Calculations on stannite-type ZnCu₂GeS₄ (uniaxial strain ∥ [001]: +2%) with HSE yield an atomic volume of 19 Å³/atom.
Calculations on monoclinic AlGaInTe₃ [Cm, no. 8] ((001) biaxial strain, ε = +0.8%) with r2SCAN+D3(BJ) yield an atomic volume of 33 Å³/atom.
Calculations on Rh5PtAl6 [Cmmm] with MS0 yield an atomic volume of 13 Å³/atom.
Calculations on orthorhombic C₄H₁₂Si [Pnma, no. 62] with HSE06+D3 yield an atomic volume of 9 Å³/atom.